Calculated properties

| crystal | system | functional | remark | W_sep (rigid) at the weakest rigid cut [J m⁻²] | relaxed W_sep, weakest rigid-cut plane [J m⁻²] | rigid work of separation (between the lower WSi2 and the TiN) [J/m²] | rigid work of separation (between the TiN and the upper WSi2) [J/m²] |
|---|---|---|---|---|---|---|---|
| C11b WSi2(110) / about 10 Å of melt-quenched TiN / C11b WSi2(110) junction | the lowest in energy of 3 small samples, listed from the bottom up, close-packed rows parallel | RPBE | the same calculation in r2SCAN missed its lab check; a learned potential made the glass | 2.75 | 1.57 | 2.88 | 2.75 |